DFT (r2SCAN) predicts that Ru₆Cu₂IrCo₆ [Cm, #8] (remark: not the ground state) has a distance from cobalt to the closest atom in its first coordination shell of 2.547 Å and a longest Co–neighbour distance in the first coordination sphere of 2.637 Å.